DFT results

KNaTe (space group Pnma, orthorhombic), (001) surface plane, slab thickness = 14.1 Å by GGA-PBE → surface energy 0.27 J/m2
bcc iron (space group Im-3m, cubic), (001) surface plane, slab thickness = 5.7 Å by GGA-PBEsol (remark: doubtful: it includes the strain energy of another functional's geometry) → surface energy 3.03 J/m2 [measured: Fe (Im-3m): mean surface energy 2.1 J/m² (generally measured just below the melting point)]
zincblende cadmium sulfide, (110) surface plane, slab thickness = 10.4 Å by PW91 (remark: doubtful: it includes the strain energy of another functional's geometry) → surface energy 0.37 J/m2
orthorhombic OsB2 (space group Pmmn), (100) surface, 4.3 Å film by r²SCAN (remark: doubtful: it includes the strain energy of another functional's geometry) → surface energy 2.84 J/m2
wurtzite AlN (space group P63mc), (11-20) surface, 4.7 Å film by AM05 → surface energy 2.60 J/m2
TaGaAs (space group C2, monoclinic), (001) surface plane, slab thickness = 4.5 Å by MACE-MPA-0 (machine-learned potential) → surface energy 1.16 J/m2
Sr2CuO2Br2 (space group I4/mmm, tetragonal), (100) surface plane, slab thickness = 10.0 Å by LDA → surface energy 1.19 J/m2
wurtzite mercury selenide, (11-20) surface plane, slab thickness = 6.5 Å by LDA (remark: doubtful: it includes the strain energy of another functional's geometry) → surface energy 0.28 J/m2
Cd2ZnS2Se (space group P3m1, trigonal), (11-20) surface plane, slab thickness = 4.1 Å by GGA-PBE → surface energy 0.26 J/m2
monoclinic sodium hydroxide (space group P21/m, monoclinic), (110) surface plane, slab thickness = 9.4 Å by LDA (remark: doubtful: it includes the strain energy of another functional's geometry) → surface energy 0.28 J/m2
TaVO4 (space group Cmmm, orthorhombic), (100) surface plane, slab thickness = 9.8 Å by CHGNet 0.3.0 (machine-learned potential) → surface energy 0.98 J/m2
lithium bismuthate (LiBiO3) (space group R-3c, rhombohedral), (11-20) surface plane, slab thickness = 10.8 Å by GGA-PBEsol → surface energy 1.15 J/m2
tantalum arsenide (TaAs) (space group I41md, tetragonal), (100) surface plane, slab thickness = 3.5 Å by GGA-PBE → surface energy 1.60 J/m2
Si2CGe (space group Pmn21, orthorhombic), (100) surface plane, slab thickness = 6.7 Å by GGA-PBEsol → surface energy 1.25 J/m2
MgHf2O5 (space group Cmcm, orthorhombic), (001) surface plane, slab thickness = 10.4 Å by SevenNet-l3i5 (machine-learned potential) → surface energy 1.58 J/m2
Cu2As (space group P4/nmm, tetragonal), (100) surface plane, slab thickness = 9.4 Å by r2SCAN+rVV10 (remark: doubtful: it includes the strain energy of another functional's geometry) → surface energy 1.10 J/m2
WCoAl (space group P3112, trigonal), (0001) surface plane, slab thickness = 4.3 Å by GGA-PBEsol → surface energy 2.19 J/m2
C54-titanium disilicide, (001) surface plane, slab thickness = 8.5 Å by PET-OMat-S (machine-learned potential) → surface energy 1.71 J/m2
NiAl2 (space group Immm, orthorhombic), (001) surface plane, slab thickness = 12.0 Å by LDA → surface energy 1.78 J/m2
baddeleyite-type titanium dioxide, (001) surface plane, slab thickness = 4.9 Å by r²SCAN (remark: doubtful: it includes the strain energy of another functional's geometry) → surface energy 0.86 J/m2 [measured: TiO2 (rutile, P42/mnm): mean surface energy 2.2 J/m² (calorimetry)]
rocksalt rubidium fluoride, (001) surface plane, slab thickness = 17.2 Å by GGA-PBE → surface energy 0.15 J/m2
ZrTiNbN3 (space group Imm2, orthorhombic), (010) surface plane, slab thickness = 4.4 Å by GGA-PBEsol → surface energy 1.50 J/m2
gallium antimonide-I, (110) surface plane, slab thickness = 8.6 Å by GGA-PBE (remark: doubtful: it includes the strain energy of another functional's geometry) → surface energy 0.42 J/m2
NaAlSi (space group P4/nmm, tetragonal), (100) surface plane, slab thickness = 16.4 Å by RPBE (remark: doubtful: it includes the strain energy of another functional's geometry) → surface energy 0.51 J/m2